First-principles data

intermetallic Sc3Rh4Zn5 (P-3m1); r2SCAN; density: 7.98 g/cm³; cohesive energy: 4.03 eV/atom; states at Fermi level: 0.638 per eV per atom
elpasolite AlNaK2H6; r2SCAN; density: 1.71 g/cm³; energy above competing phases: -31 meV/atom; cohesive energy: 2.38 eV/atom
titanium nickel arsenide (Ti2Ni3As4) (Pm); r²SCAN+rVV10; density: 7.12 g/cm³; energy above competing phases: 45 meV/atom; cohesive energy: 4.73 eV/atom; states at Fermi level: 0.47 per eV per atom
NbO2F (R-3m); r2SCAN; density: 3.35 g/cm³; energy above competing phases: 144 meV/atom; cohesive energy: 6.20 eV/atom; vs experiment: NbO2F (Pm-3m): density = 4 g/cm³
intermetallic Ni13Pt2 (P-1); r2SCAN; density: 10.90 g/cm³; energy above competing phases: 91 meV/atom; cohesive energy: 4.75 eV/atom; states at Fermi level: 0.94 per eV per atom
zinc tin antimonide (ZnSnSb2) (F-43m); r²SCAN+rVV10; density: 5.72 g/cm³; energy above competing phases: 39 meV/atom; cohesive energy: 2.73 eV/atom; states at Fermi level: 0.10 per eV per atom; vs experiment: ZnSnSb2 (phase not stated): density = 5.67 g/cm³ (298 K, X-ray)
CaYNiF7 (P21); r²SCAN+U; density: 4.26 g/cm³; energy above competing phases: 32 meV/atom
Y2O2CN2 (P-3m1); r2SCAN; density: 4.26 g/cm³; energy above competing phases: -66 meV/atom; cohesive energy: 6.84 eV/atom
tantalum gallium phosphide (Ta5Ga2P) (I4/mcm); r2SCAN; density: 13.90 g/cm³; energy above competing phases: 87 meV/atom; cohesive energy: 6.55 eV/atom; states at Fermi level: 0.45 per eV per atom
vanadium silicide (VSi2) (I4/mmm); r2SCAN; density: 4.72 g/cm³; cohesive energy: 5.06 eV/atom; states at Fermi level: 0.378 per eV per atom; vs experiment: VSi2 (CrSi2 type, P6222): density = 4.71 g/cm³ (X-ray)
Cu2Se3 (C2/m); r²SCAN+rVV10; density: 6.08 g/cm³; energy above competing phases: 15 meV/atom; cohesive energy: 3.42 eV/atom; states at Fermi level: 0.39 per eV per atom
beryllium nickel oxide (Be4NiO5) (Pca21); r²SCAN+U; density: 3.89 g/cm³; energy above competing phases: 37 meV/atom
Ba2GaSe3 (C2); r2SCAN; density: 4.53 g/cm³; energy above competing phases: 84 meV/atom; cohesive energy: 4.16 eV/atom
Co6Rh4Pd9Sn (P4/mmm); r2SCAN; density: 11.03 g/cm³; energy above competing phases: 29 meV/atom; cohesive energy: 4.61 eV/atom; states at Fermi level: 0.75 per eV per atom
NiTiF6 (P-31m); r²SCAN+rVV10; density: 3.79 g/cm³; cohesive energy: 4.97 eV/atom
ZrN (P63/mmc); r2SCAN; density: 7.12 g/cm³; cohesive energy: 7.05 eV/atom; states at Fermi level: 0.198 per eV per atom; vs experiment: ZrN (Fm-3m): density = 7.35 g/cm³ (theoretical full density); ZrN (NaCl type, Fm-3m): cohesive energy = 7.25 eV per atom
Zr3MoN5 (Cmcm); r2SCAN; density: 6.88 g/cm³; energy above competing phases: 54 meV/atom; cohesive energy: 6.66 eV/atom; states at Fermi level: 0.02 per eV per atom
barium hafnium oxide (Ba2Hf7O16) (R-3); r2SCAN; density: 9.14 g/cm³; energy above competing phases: 46 meV/atom; cohesive energy: 7.46 eV/atom
GaScSiO5 (Pnma); r2SCAN; density: 3.77 g/cm³; energy above competing phases: 48 meV/atom; cohesive energy: 6.19 eV/atom
ZrOS (P213); r2SCAN; density: 4.94 g/cm³; energy above competing phases: -30 meV/atom; cohesive energy: 6.63 eV/atom; vs experiment: density = 4.87 g/cm³ (cubic)
tantalum manganese boride (TaMn2B4) (Immm); r2SCAN; density: 8.98 g/cm³; energy above competing phases: -13 meV/atom; cohesive energy: 6.17 eV/atom; states at Fermi level: 0.24 per eV per atom
SnSb (P-3m1); r²SCAN+rVV10; density: 6.02 g/cm³; cohesive energy: 3.11 eV/atom; states at Fermi level: 0.125 per eV per atom; vs experiment: SnSb (B1, Fm-3m): density = 6.94 g/cm³
defect chalcopyrite Ga2ZnSe4; r2SCAN; density: 5.10 g/cm³; energy above competing phases: -26 meV/atom; cohesive energy: 3.24 eV/atom; vs experiment: density = 5.21 g/cm³ (defect chalcopyrite, structure type marked uncertain)
GaSiO2 (P1); r2SCAN; density: 3.29 g/cm³; energy above competing phases: 57 meV/atom; cohesive energy: 5.51 eV/atom; states at Fermi level: 0.07 per eV per atom
molybdenum phosphide (MoP) (Pnma); r2SCAN; density: 7.25 g/cm³; cohesive energy: 5.11 eV/atom; states at Fermi level: 0.468 per eV per atom; vs experiment: MoP (P-6m2): density = 7.2 g/cm³ (X-ray)
PtSiO4 (P-3); r2SCAN; density: 5.72 g/cm³; energy above competing phases: 50 meV/atom; cohesive energy: 5.39 eV/atom
W3Ru3Cd (P4/nmm); r2SCAN; density: 14.52 g/cm³; energy above competing phases: 208 meV/atom; cohesive energy: 6.09 eV/atom; states at Fermi level: 0.73 per eV per atom
tantalum platinum boride (TaPt2B) (P-1); r2SCAN; density: 18.20 g/cm³; energy above competing phases: 118 meV/atom; cohesive energy: 6.98 eV/atom; states at Fermi level: 0.41 per eV per atom
Hf2Si3Bi2 (Pmmn); r²SCAN+rVV10; density: 9.94 g/cm³; energy above competing phases: 154 meV/atom; cohesive energy: 5.05 eV/atom; states at Fermi level: 0.37 per eV per atom
Al2MgSiN4 (Pmn21); r2SCAN; density: 3.21 g/cm³; energy above competing phases: 4 meV/atom; cohesive energy: 5.59 eV/atom
zinc palladium fluoride (ZnPdF6) (R-3); r2SCAN; density: 4.91 g/cm³; energy above competing phases: -78 meV/atom; cohesive energy: 3.23 eV/atom; vs experiment: density = 4.9 g/cm³ (LiSbF6 type, X-ray)
Y5C3As (Cmcm); r2SCAN; density: 5.24 g/cm³; cohesive energy: 5.89 eV/atom; states at Fermi level: 0.035 per eV per atom